Simulation summary

transition-state theory on r²SCAN+rVV10 (no better than guessing on published processes) predicts that the initial uptake of MoCl5 after the inhibitor 1,3-dimethylimidazol-2-ylidene (100 Pa; a layer with a one-molecule gap in each cell wherever it stays) on bare Mo(110) versus amorphous SiO2 with 4.1 OH per nm² (precursor at 10 Pa) (remark: this method missed its lab check on sticking probabilities; first steps on ideal surfaces, not a film's selectivity; one patch of a glass that a learned potential made; the slab has a lower form; this approach missed its lab check on selectivity; uptake on Mo(110) may be too high; uptake on SiO2 may be too low) has a log10 of the uptake rate ratio of Mo(110) to SiO2 at 250 °C of 1.0, a log10 of the uptake rate ratio of Mo(110) to SiO2 at 400 °C of 1.8 and a log10 of the uptake rate ratio of Mo(110) to SiO2 at 550 °C of 2.2.